Simulation summary

crystal & case & method & remark & result \\
\hline
α-cristobalite SiO$_{2}$ (101) with a trimethylsiloxy grafting density of 2.4 nm⁻² and a surface OH density of 2.4 nm⁻² & C atom (in C5H2F6O2; bonded to H and 2 C) of reacted hexafluoroacetylacetone (enol) (turned into C6H5F6O2 (with CH3 from the slab, on Si)), coverage = 0.61/nm2 & PBEsol ΔSCF on r2SCAN+rVV10 geometries & not checked against measurements; one of several forms of this termination; other products may be lower & shift in carbon 1s binding energy from that of carbon bonded to hydrogen and 2 carbon atoms in hexafluoroacetylacetone vapour -2.25 eV \\
adsorbate-free Ru(0001) & C atom (bonded to 2 H, C and Ru) of intact adsorbed RuCpEt(CO)2, coverage = 0.99/nm2 & RPBE ΔSCF on r2SCAN+rVV10 geometries & not checked against measurements; at best metastable, as a reacted form is lower & core-level C 1s binding-energy shift (relative to C bonded to 2 H, C and Ru in gaseous RuCpEt(CO)2, after adding the adsorbate-free surface's work function) -1.01 eV \\
adsorbate-free Mo(110) & C atom (in C4H10Al; bonded to 3 H and C; 3.9 Å above the adsorbate-free surface's top heavy atom) of reacted AlEt3 (split into C4H10Al (on Mo) and C2H5 (on Mo)), coverage = 0.89/nm2 & PBEsol ΔSCF on r2SCAN+rVV10 geometries & not checked against measurements; other products may be lower & core-level C 1s binding-energy shift (relative to C bonded to 3 H and C in gaseous AlEt3, after adding the adsorbate-free surface's work function) -1.18 eV \\
hydroxylated ($\bar{1}$11) face of monoclinic-phase HfO$_{2}$ bearing 2.3 terminal and 2.3 bridging OH groups per square nanometer & C atom (in C6H15HfN2; bonded to 3 H and C; C-C 1.53 Å) of the adsorbed product of the step O-Hf(NEtMe)3* → O-Hf(NEtMe)(NMeCHMe)* + HNEtMe (earlier: Hf(NEtMe)4 binds at O-H and loses NEtMe as HNEtMe), coverage = 0.76/nm2 & r2SCAN ΔSCF on r2SCAN+rVV10 geometries & not checked against measurements; the product may have lower forms & BE(C 1s) − BE(C 1s of C bonded to 3 H and one C in Hf(NEtMe)4 gas) 0.33 eV; initial-state part of the C 1s shift (relative to C bonded to 3 H and C in gaseous Hf(NEtMe)4) 1.30 eV; final-state (screening) part of the C 1s shift (relative to C bonded to 3 H and C in gaseous Hf(NEtMe)4) -0.97 eV \\